Simulation summary

We ran r2SCAN + spin-orbit coupling on Ba3P14 (space group P21/c) and found that its intrinsic carrier concentration at 900 K is 2e+15 per cm³.